r2SCAN on HSE06 geometries run on 4H-SiC, O–C defect pair (O_i–C_i), 4H polytype, charge +1, spin 1/2, about Cs symmetry, nucleus: Si with 4 C at 1.86 to 1.88 Å, 2.76 Å from the atom with the most spin, mean of 2 alike (remark: the isotropic part lacks core polarization) finished: ²⁹Si isotropic hyperfine coupling constant = -98.3 MHz, ²⁹Si anisotropic HFCC A_aniso (A∥ = A_iso + 2A_aniso) = -6.39 MHz
B2GP-PLYP-D3(BJ)//ωB97X-D3(BJ) run on gas-phase dissociative ionization e⁻ + BH3(OMe2) → BH3 + Me2O⁺ + 2 e⁻ (remark: not checked against measurements) finished: thermodynamic threshold energy at 0 K = 10.55 eV
ωB97M-V/SMD//B3LYP-D4 run on the aqueous cleavage of the Si-Si bond of Si(SiH3)2(OH)-SiH3 (a cluster model of silicon) by acid hydrolysis with H3O⁺, 3 further explicit waters, etchant at 1 mol/L, direct path with no adduct (remark: this method missed its lab check; probably too high, as the hydronium must stay beside the bond) finished: complexation free energy at 25 °C (reactant complex minus separated reactants) = 28.6 kJ mol⁻¹, activation free energy with respect to the isolated reactants at 25 °C (Si–Si scission with Si–O formation and 3 H transfers) = 160.5 kJ mol⁻¹, G(product complex) − G(separated reactants) at 25 °C = -45.2 kJ mol⁻¹
r2SCAN + a Boltzmann size-effect model run on Mg in I4/mmm, No. 139, (101)-oriented single crystal, current direction [11-1], completely diffuse boundary scattering at the surfaces (remark: in this method it relaxed into a higher symmetry; the lattice has imaginary phonons at 295 K in one or more functionals) finished: ρ_film (5 nm, 295 K) = 10.6 micro-ohm cm, ρ_film (10 nm, 295 K) = 7.12 micro-ohm cm, ρ_film (20 nm, 295 K) = 5.21 micro-ohm cm
HSE06 run on alpha-SnO in P4/nmm, Al on Sn's site (remark: this method missed its lab check) finished: maximum stable charge state, q_max = 1 e, lower end of the stable charge-state range = 0.00 e
PBEsol on rescaled r2SCAN geometries run on Cu in Fm-3m, No. 225, substitutional-interstitial Ti-H pair (Ti on the Cu site), separated by 3.15 Å, 3 host atoms adjacent to both, 6 Cu around H, 108-site supercell (remark: not checked against measurements) finished: E_bind (> 0 attractive, < 0 repulsive) = -0.098 eV
scalar-relativistic r2SCAN run on an isolated pair of neutral Ba and Lu atoms, lowest electronic state found, spin-unrestricted finished: net unpaired electron count at an internuclear distance of 0.4 Å = 1, net unpaired electron count at an internuclear distance of 0.45 Å = 1, net unpaired electron count at an internuclear distance of 0.7 Å = 1, net unpaired electron count at an internuclear distance of 0.8 Å = 1, net unpaired electron count at an internuclear distance of 0.9 Å = 1, net unpaired electron count at an internuclear distance of 1 Å = 1
PBEsol ΔSCF on r2SCAN+rVV10 geometries run on bare Mo(110), I atom (bonded to Hf, and to Mo of the surface) of intact adsorbed HfI4, coverage 0.89 per nm² (remark: its lab check passed, but had no case like this; partly dissociated, with a bond stretched by over 18%) finished: Fermi-referenced I 3d5/2 XPS binding energy calibrated to a single measured peak = 620.00 eV